Simulation summary

Ba2NiP in #160 | r²SCAN-L | density of states within about 0.2 eV of the Fermi energy: 0.662 states/eV per atom | mean Fermi velocity ⟨vF⟩: 3.471 10⁵ m/s
Zr10AlSnSb4 in #5, neutral missing zirconium atom (6-fold site), 32-atom supercell | LDA | density of states within about 0.4 eV of the Fermi energy: 0.801 states/eV per atom
La2AuZnSi2(11-20) slab in #187, film thickness 4.3 Å | HSEsol (remark: doubtful: it includes the strain energy of another functional's geometry) | surface energy per unit area: 1.34 J m-2
Y6Bi5Te(010) slab in #12, film thickness 19.8 Å | HSE06 | work function: 3.63 eV